Compound, Case, Functional, Remark, QCC C_Q for Zn-67 [MHz]
"InGaZnO4 (amorphous, quench rate = 3 K/ps)", "Zn atom (bonded to 4 O; 2.96 Å from the defect) at an O vacancy holding one H (charge +1; as H on metal; the missing O was bonded to 3 Ga; nearest metals Ga at 1.6 Å, Ga at 2.1 Å, Ga at 2.7 Å, Ga at 2.8 Å and In at 3.3 Å)", LAK on r²SCAN geometries, such values missed their lab check; a learned potential made the glass; includes a lasting rearrangement of the glass, 14.0